crystal, space group, case, experimental value, theory, remark, result
In2GaSb3, P3m1, -, -, PBE+D3(BJ), -, softest optical mode frequency at q = 0 (negative if unstable) 29.70 1/cm
lithium, Im3̄m, initial structure: I4̄3d, -, PET-MAD-S 1.6 (machine-learned potential), -, structural energy difference ΔE relative to the fcc phase 10.49 meV atom⁻¹
ScCrH₂, Pmmm, +1% uniaxial strain parallel to [001], -, GGA-PBEsol, -, atomic volume 10.0 Å³ per atom
CoNi₂AgAl₄, P4/mmm, -, -, PET-OMat-S (machine-learned potential), -, formation energy from the elements -0.44 eV/atom
ordered NbS₀.₂₅Se₁.₇₅, P3m1, ε_biax = -3% in the (0001) plane, -, PBE+D3(BJ), -, atomic volume 19.4 Å³ per atom
TiVSi4, Amm2, -2.4% biaxial strain in the (010) plane, -, GGA-PBEsol, "doubtful: the k-mesh, or the interpolation on it, may be too coarse", density of states within about 0.2 eV of the Fermi energy 0.524 states/eV per atom
neodymium aluminate, R3̄c, -, "formation enthalpy -3.7189 eV/atom (perovskite, 298 K)", MACE-MPA-0 (machine-learned potential), -, formation energy from the elements -3.41 eV/atom
Pb₂Sn₂S₃Se, R3m, strained +5.4% in shear between [0001] and [11̄00], -, LDA, -, total energy per atom referenced to zero strain 10.76 meV atom⁻¹; shearing stress 2.399 GPa